r2SCAN+rVV10 gives w-Zn0.67Mg0.33O with 4.17% La and 2.08% compensating vacancies on the cation sublattice (stress-free, one quasi-random Zn29Mg16La2O48 cell) (remark: not checked against measurements) a thickness-mode electromechanical coupling coefficient kt² of 15.5 %.
r2SCAN predicts that wurtzite ZnO co-doped with Na (8.33% of cation sites) and B (8.33% of cation sites) (stress-free, one quasi-random Zn40Na4B4O48 cell) (remark: not checked against measurements) has a thickness-mode electromechanical coupling coefficient kt² of 10.6 %.
LDA gives wurtzite AlN co-doped with In (16.7% of cation sites) and La (16.7% of cation sites) (stress-free, one quasi-random Al32In8La8N48 cell) (remark: the same calculation in r2SCAN+rVV10 missed its lab check) a thickness-mode electromechanical coupling coefficient kt² of 4.8 %.
HSE06 predicts that wurtzite GaN co-doped with Li (16.7% of cation sites) and Ta (16.7% of cation sites) (stress-free, one quasi-random Ga32Li8Ta8N48 cell) (remark: not checked against measurements; functionals disagree widely) has a thickness-mode electromechanical coupling coefficient kt² of 2.6 %.